Simulation summary

Crystal & System & Theory & Remark & Maximum ALD window temperature in a 50–400 °C scan [°C] \\
\hline
thermal ALD of rhodium on Rh(100) with [RhCl(CO)$_2$]2 as the precursor and N$_2$H$_4$ as the co-reactant & doses: 10 Pa for 2 s then 100 Pa for 10 s, with 5 s purges & a mean-field microkinetic model on r2SCAN+rVV10//rev-vdW-DF2 (worse than guessing on published processes) & this model missed its lab check; depends on steps whose barriers are unknown; the model has no sink for the precursor's carbon, so any that stays limits growth; no sign that the precursor is stable & 300 \\
thermal ALD of copper on the (111) surface of Cu from [Cu(N,N'-dimethylacetamidinate)]2 and then HCOOH & doses: 10 Pa for 2 s then 100 Pa for 10 s, with 5 s purges, Me-amd: N,N'-dimethylacetamidinate & a mean-field microkinetic model on optB88-vdW//rev-vdW-DF2 (worse than guessing on published processes) & this model missed its lab check; the precursor already loosens a ligand as it lands; the model has no sink for the precursor's carbon, so any that stays limits growth; no sign that the precursor is stable & 125 \\
Ir(cod)Cp/purge/H$_2$O/purge cycle for thermal ALD of Ir on Ir(100) & doses: 10 Pa for 2 s then 100 Pa for 10 s, with 5 s purges, cod: 1,5-cyclooctadiene & a mean-field microkinetic model on r2SCAN+rVV10//rev-vdW-DF2 (worse than guessing on published processes) & this model missed its lab check; the model has no sink for the precursor's carbon, so any that stays limits growth; no sign that the precursor is stable & 400 \\
thermal ALD of MoSi$_2$ on Mo/Si-terminated tetragonal MoSi$_2$(110) from MoCl$_4$, then Si$_2$H$_6$ & doses: 10 Pa for 2 s then 100 Pa for 10 s, with 5 s purges & a mean-field microkinetic model on r2SCAN+rVV10//rev-vdW-DF2 (worse than guessing on published processes) & this model missed its lab check; a dose's limit may be the assumed depth at some temperatures; near this end, the outcome rests on a by-product's vapour pressure, which is very unsure & 400 \\